Relaxed structures from a DFT study of HBr adsorbed on α-quartz SiO2(10-10) with 7.6 vicinal silanols per nm²

They can include metastable forms and reference structures, such as a clean host or a free molecule. Learned potentials proposed many of the starting structures, and made any amorphous part.

A slab (BrH21O70Si30), relaxed in r2SCAN+rVV10 with the first 50 atoms held:
122
Lattice="11.1211 0 0 0.9374 11.7659 0 0 0 26" pbc="T T F"
O 2.27 1.44 5
O 9.13 3.794 5
O 4.869 6.147 5
O 11.729 8.5 5
O 7.468 10.853 5
H 1.326 1.627 5.058
H 8.186 3.98 5.058
H 3.925 6.333 5.058
H 10.785 8.686 5.058
H 6.524 11.04 5.058
H 9.507 0.821 5.15
H 5.245 3.174 5.15
H 0.985 5.527 5.15
H 7.845 7.88 5.15
H 3.584 10.234 5.15
O 10.154 1.363 5.607
O 5.894 3.716 5.607
O 1.633 6.069 5.607
O 8.493 8.422 5.607
O 4.232 10.776 5.607
Si 2.844 0.477 6.166
Si 9.704 2.83 6.166
Si 5.443 5.183 6.166
Si 1.182 7.536 6.166
Si 8.042 9.889 6.166
O 4.239 1.069 6.729
O 11.099 3.422 6.729
O 6.838 5.776 6.729
O 2.577 8.129 6.729
O 9.437 10.482 6.729
O 1.736 0.404 7.335
O 8.596 2.757 7.335
O 4.335 5.111 7.335
O 11.195 7.464 7.335
O 6.935 9.817 7.335
O 6.589 1.14 7.897
O 2.328 3.493 7.897
O 9.188 5.846 7.897
O 4.928 8.199 7.897
O 11.788 10.553 7.897
Si 5.005 1.33 8.123
Si 0.744 3.684 8.123
Si 7.604 6.037 8.123
Si 3.343 8.39 8.123
Si 10.203 10.743 8.123
Si 8.002 1.723 8.425
Si 3.741 4.076 8.425
Si 10.601 6.429 8.425
Si 6.34 8.782 8.425
Si 2.079 11.135 8.425
O 0.485 5.19 8.65
O 9.005 0.483 8.651
O 4.744 2.836 8.653
O 7.343 7.542 8.654
O 3.081 9.894 8.652
O 4.433 0.278 9.206
O 11.322 2.641 9.235
O 7.043 4.984 9.208
O 2.797 7.343 9.223
O 9.652 9.693 9.216
O 0.935 0.153 9.818
O 7.807 2.507 9.818
O 3.543 4.861 9.82
O 10.407 7.214 9.817
O 6.13 9.565 9.816
Si 0.63 1.626 10.416
Si 7.496 3.987 10.388
Si 3.233 6.337 10.402
Si 10.074 8.686 10.4
Si 5.789 11.036 10.392
O 1.987 2.181 11.11
O 8.842 4.572 11.071
O 4.569 6.899 11.125
O 11.4 9.248 11.137
O 7.113 11.619 11.11
O 6.278 3.891 11.436
O 1.989 6.236 11.43
O 8.814 8.567 11.4
O 4.538 10.912 11.404
O 10.536 1.52 11.47
O 9.499 11.673 12.247
O 4.336 2.315 12.3
O 11.168 4.631 12.332
O 6.91 7.004 12.396
O 2.622 9.343 12.385
Si 6.99 0.177 12.463
Si 2.753 2.547 12.48
Si 9.581 4.896 12.468
Si 5.323 7.253 12.51
Si 1.034 9.591 12.524
Si 1.489 5.295 12.643
Si 9.982 0.589 12.683
Si 5.784 2.953 12.661
Si 8.368 7.666 12.67
Si 4.072 10.017 12.674
O 6.807 1.727 12.868
O 2.538 4.097 12.878
O 9.411 6.45 12.86
O 5.114 8.803 12.888
O 11.943 11.13 12.929
O 2.205 1.601 13.692
O 8.999 3.947 13.66
O 4.772 6.287 13.711
O 11.612 8.599 13.713
O 7.403 10.979 13.678
H 2.829 0.018 14.015
H 9.576 2.329 14.027
O 5.871 3.811 14.027
H 8.081 4.05 13.952
H 5.453 4.694 14.025
O 1.553 6.156 14.025
H 3.852 6.373 13.995
H 1.135 7.05 14.012
O 8.522 8.543 14.018
H 10.684 8.677 13.99
H 8.105 9.431 14.016
O 4.191 10.901 14.016
H 6.484 11.06 13.976
O 9.902 1.411 14.056
H 1.637 2.016 14.36
H 1.144 4.885 15.37
Br 0.789 3.678 16.079

A slab (BrH21O70Si30), relaxed in r2SCAN+rVV10 with the first 50 atoms held:
122
Lattice="11.1211 0 0 0.9374 11.7659 0 0 0 26" pbc="T T F"
O 2.27 1.44 5
O 9.13 3.794 5
O 4.869 6.147 5
O 11.729 8.5 5
O 7.468 10.853 5
H 1.326 1.627 5.058
H 8.186 3.98 5.058
H 3.925 6.333 5.058
H 10.785 8.686 5.058
H 6.524 11.04 5.058
H 9.507 0.821 5.15
H 5.245 3.174 5.15
H 0.985 5.527 5.15
H 7.845 7.88 5.15
H 3.584 10.234 5.15
O 10.154 1.363 5.607
O 5.894 3.716 5.607
O 1.633 6.069 5.607
O 8.493 8.422 5.607
O 4.232 10.776 5.607
Si 2.844 0.477 6.166
Si 9.704 2.83 6.166
Si 5.443 5.183 6.166
Si 1.182 7.536 6.166
Si 8.042 9.889 6.166
O 4.239 1.069 6.729
O 11.099 3.422 6.729
O 6.838 5.776 6.729
O 2.577 8.129 6.729
O 9.437 10.482 6.729
O 1.736 0.404 7.335
O 8.596 2.757 7.335
O 4.335 5.111 7.335
O 11.195 7.464 7.335
O 6.935 9.817 7.335
O 6.589 1.14 7.897
O 2.328 3.493 7.897
O 9.188 5.846 7.897
O 4.928 8.199 7.897
O 11.788 10.553 7.897
Si 5.005 1.33 8.123
Si 0.744 3.684 8.123
Si 7.604 6.037 8.123
Si 3.343 8.39 8.123
Si 10.203 10.743 8.123
Si 8.002 1.723 8.425
Si 3.741 4.076 8.425
Si 10.601 6.429 8.425
Si 6.34 8.782 8.425
Si 2.079 11.135 8.425
O 4.745 2.836 8.65
O 9.005 0.483 8.653
O 0.483 5.189 8.653
O 7.343 7.541 8.652
O 3.082 9.895 8.651
O 4.461 0.287 9.234
O 11.303 2.631 9.208
O 7.056 4.991 9.224
O 2.791 7.34 9.216
O 9.632 9.691 9.206
O 0.947 0.154 9.818
O 7.803 2.509 9.82
O 3.547 4.861 9.817
O 10.391 7.211 9.816
O 6.133 9.566 9.818
Si 0.632 1.632 10.388
Si 7.49 3.983 10.402
Si 3.212 6.333 10.4
Si 10.048 8.682 10.392
Si 5.825 11.038 10.416
O 1.975 2.219 11.076
O 8.823 4.546 11.129
O 4.537 6.894 11.14
O 11.371 9.264 11.113
O 7.18 11.595 11.113
O 10.531 1.533 11.431
O 6.243 3.88 11.427
O 1.951 6.213 11.399
O 8.796 8.557 11.402
O 4.607 10.931 11.467
O 4.301 2.277 12.336
O 2.635 9.32 12.254
O 9.528 11.726 12.308
O 11.167 4.652 12.396
O 6.88 6.99 12.388
Si 7.007 0.194 12.485
Si 2.714 2.544 12.473
Si 9.58 4.901 12.512
Si 5.292 7.239 12.526
Si 1.063 9.59 12.467
Si 5.744 2.942 12.643
Si 10.04 0.6 12.661
Si 1.504 5.314 12.67
Si 8.33 7.665 12.674
Si 4.056 10.003 12.683
O 6.794 1.745 12.88
O 2.546 4.098 12.863
O 9.372 6.45 12.891
O 5.08 8.778 12.929
O 12.001 11.14 12.869
O 2.131 1.595 13.664
O 9.03 3.935 13.714
O 4.748 6.249 13.716
O 11.657 8.627 13.683
O 7.392 11.014 13.695
O 10.133 1.461 14.025
H 1.211 1.696 13.952
H 9.712 2.344 14.024
O 5.809 3.805 14.024
H 8.11 4.019 13.998
H 5.391 4.699 14.011
O 1.657 6.192 14.017
H 3.82 6.327 13.992
H 1.237 7.078 14.016
O 8.452 8.551 14.016
H 10.738 8.709 13.979
H 8.022 9.431 14.017
H 3.651 11.745 14.027
O 3.984 10.828 14.054
H 6.816 11.427 14.358
H 5.396 2.54 15.369
Br 5.029 1.336 16.08

A slab (BrH21O70Si30), relaxed in r2SCAN+rVV10 with the first 50 atoms held:
122
Lattice="11.1211 0 0 0.9374 11.7659 0 0 0 26" pbc="T T F"
O 2.27 1.44 5
O 9.13 3.794 5
O 4.869 6.147 5
O 11.729 8.5 5
O 7.468 10.853 5
H 1.326 1.627 5.058
H 8.186 3.98 5.058
H 3.925 6.333 5.058
H 10.785 8.686 5.058
H 6.524 11.04 5.058
H 9.507 0.821 5.15
H 5.245 3.174 5.15
H 0.985 5.527 5.15
H 7.845 7.88 5.15
H 3.584 10.234 5.15
O 10.154 1.363 5.607
O 5.894 3.716 5.607
O 1.633 6.069 5.607
O 8.493 8.422 5.607
O 4.232 10.776 5.607
Si 2.844 0.477 6.166
Si 9.704 2.83 6.166
Si 5.443 5.183 6.166
Si 1.182 7.536 6.166
Si 8.042 9.889 6.166
O 4.239 1.069 6.729
O 11.099 3.422 6.729
O 6.838 5.776 6.729
O 2.577 8.129 6.729
O 9.437 10.482 6.729
O 1.736 0.404 7.335
O 8.596 2.757 7.335
O 4.335 5.111 7.335
O 11.195 7.464 7.335
O 6.935 9.817 7.335
O 6.589 1.14 7.897
O 2.328 3.493 7.897
O 9.188 5.846 7.897
O 4.928 8.199 7.897
O 11.788 10.553 7.897
Si 5.005 1.33 8.123
Si 0.744 3.684 8.123
Si 7.604 6.037 8.123
Si 3.343 8.39 8.123
Si 10.203 10.743 8.123
Si 8.002 1.723 8.425
Si 3.741 4.076 8.425
Si 10.601 6.429 8.425
Si 6.34 8.782 8.425
Si 2.079 11.135 8.425
O 9.004 0.481 8.652
O 4.744 2.836 8.65
O 0.484 5.189 8.653
O 7.345 7.543 8.65
O 3.082 9.894 8.654
O 4.453 0.281 9.217
O 11.293 2.632 9.206
O 7.06 4.994 9.234
O 2.781 7.337 9.208
O 9.656 9.696 9.224
O 0.932 0.152 9.816
O 7.795 2.507 9.818
O 3.545 4.86 9.818
O 10.402 7.215 9.82
O 6.146 9.568 9.817
Si 0.588 1.623 10.392
Si 7.487 3.979 10.416
Si 3.232 6.339 10.388
Si 10.09 8.689 10.402
Si 5.812 11.039 10.4
O 1.911 2.206 11.113
O 8.842 4.536 11.112
O 4.576 6.925 11.075
O 11.424 9.251 11.128
O 7.137 11.6 11.14
O 10.457 1.497 11.402
O 2.011 6.241 11.433
O 8.845 8.586 11.429
O 4.551 10.92 11.4
O 6.269 3.872 11.467
O 4.296 2.261 12.253
O 11.191 4.668 12.305
O 6.902 6.984 12.334
O 2.647 9.357 12.395
O 9.479 11.697 12.389
Si 6.954 0.179 12.526
Si 2.725 2.53 12.467
Si 9.607 4.9 12.484
Si 5.315 7.25 12.472
Si 1.06 9.607 12.511
Si 8.344 7.649 12.644
Si 9.993 0.605 12.674
Si 5.718 2.943 12.683
Si 1.518 5.306 12.662
Si 4.104 10.02 12.67
O 6.742 1.719 12.929
O 2.541 4.08 12.87
O 9.394 6.451 12.881
O 5.147 8.804 12.862
O 11.972 11.156 12.889
O 2.198 1.567 13.682
O 9.058 3.953 13.694
O 4.733 6.302 13.663
O 11.631 8.642 13.714
O 7.347 10.956 13.717
H 2.9 0.018 14.017
O 10.115 1.491 14.016
H 1.279 1.648 13.978
H 9.687 2.372 14.017
H 5.313 4.684 14.028
O 1.609 6.167 14.026
H 3.814 6.404 13.954
H 1.19 7.05 14.024
O 8.407 8.511 14.025
H 10.711 8.727 13.998
H 7.989 9.405 14.012
O 4.256 10.897 14.018
H 6.419 11.034 13.992
O 5.644 3.767 14.055
H 8.482 4.366 14.358
H 7.996 7.242 15.374
Br 7.638 6.035 16.082
